Calculated properties

At the r2SCAN-D4/SMD//B3LYP-D4 level, the aqueous cleavage of the Si-Si bond of SiH(OSiH3)(SiH3)-SiH3 (a cluster model of silicon's native oxide) by F⁻ with NH4⁺ (3 further explicit waters, etchant at 1 mol/L, its parts already together, associative path) (remark: this method missed its lab check) shows a Gibbs energy barrier at 25 °C (largest rise from the reactants or any minimum reached first) of 81.0 kJ/mol and a log10 of the Eyring rate per bond in s⁻¹ (25 °C, 1 mol/L of preassociated etchant) of -1.4.
According to PBE0-D3(BJ)/SMD//B3LYP-D4, the cleavage of the Si–Si bond in the Si cluster model SiH(SiH3)F-SiH3 by aqueous NH2O⁻ (3 further explicit waters, etchant at 1 mol/L, an alternative to the lowest path found, associative path) (remark: this method missed its lab check; rough, as a constrained structure stands in for a saddle) has a Gibbs energy barrier at 25 °C (largest rise from the reactants or any minimum reached first) of 65.4 kJ/mol.
According to ωB97M-V/C-PCM//B3LYP-D4, the aqueous cleavage of the Sc-O bond of Sc(OH)2(H2O)-OSi(OH)3 (a cluster model of a silicate of Sc) by F⁻ (3 further explicit waters, etchant at 1 mol/L, a path on which the metal first binds the new group) (remark: this method missed its lab check; the metal has fewer neighbors than in many solids, so may react far more easily than its film; the metal may hold too few waters; ωB97M-V's barriers on metals are below measured ones; forms with a further bridge, which can be much lower, were left out) has a Gibbs energy barrier at 25 °C (largest rise from the reactants or any minimum reached first) of 45.6 kJ/mol and a log10 of the Eyring rate per bond in s⁻¹ (25 °C, 1 mol/L of etchant) of 4.8.
At the LC-ωPBE-D3(BJ)/SMD//B3LYP-D4 level, scission of the Si-O bond of Si(C2H5)(CH3)2-OSiH3 by water with the help of H3PO4 in aqueous medium, with Si(C2H5)(CH3)2-OSiH3 a cluster model of a silylated oxide or low-k film (3 further explicit waters, etchant at 1 mol/L, direct path with no adduct) (remark: this method missed its lab check) shows a Gibbs energy barrier at 25 °C (largest rise from the reactants or any minimum reached first) of 100.1 kJ/mol and a log10 of the Eyring rate per bond in s⁻¹ (25 °C, 1 mol/L of etchant) of -4.7.